Simulation summary

Task: estimate the PBE0-D3(BJ)//ωB97X-D3(BJ) result for gaseous C2H5Br (name: bromoethane).
Answer: vertical ionization energy 10.14 eV and adiabatic ionization energy 10.06 eV

Q: What does r2SCAN-D4//ωB97X-D3(BJ) give for gaseous BrCN (name: cyanogen bromide) (remark: this method's mean absolute error is over its lab check's limit)?
A: The vertical ionization energy is 11.60 eV.

Task: estimate the ωB97M-V//ωB97X-D3(BJ) result for gaseous IF6 (name: iodine hexafluoride) (remark: not checked against measurements; unsure, as CCSD(T) disagrees).
Answer: vertical ionization energy 11.11 eV and adiabatic ionization energy 10.45 eV

Q: What does B2GP-PLYP-D3(BJ)//ωB97X-D3(BJ) give for gaseous SnCl3(NHMe) (name: trichloro(methylamido)tin) (remark: not checked against measurements)?
A: The vertical ionization energy is 9.72 eV, the vertical electron affinity is 0.63 eV, the adiabatic electron affinity is 2.01 eV and the anion vertical detachment energy is 3.45 eV.